Calculated properties

formula, symmetry, case, functional, result
monoclinic LaBrClI, Pm, shear strain of +3.38% between the [100] and [010] directions, HSE06 hybrid DFT, theoretical direct band gap 3.911 eV; strain-induced change in total energy 2.305 meV/atom; τ_shear 0.674 GPa
rhombohedral BiLi2CsBr6, R-3, +1% biaxial strain parallel to (10-10), HSE03, theoretical direct band gap 4.099 eV
tetragonal Ba4Ge3O10, I4/mmm, -1.5% strain applied along the [110] axis, DFT (PBEsol), strain-induced change in total energy 2.367 meV/atom; σ_uniaxial (tensile > 0) -3.931 GPa
cubic ordered Mg0.25Cd0.75S, P-43m, -1.6% biaxial strain parallel to (001), DD-PBE0, theoretical direct band gap 2.963 eV